First-principles data

Within PBEsol, C2TaW [P4/mmm] (remark: doubtful: the cell and its end members may not have kept one structure) is found to have an energy of mixing from TaC and WC in the Fm-3m structure of -3.886 meV/atom.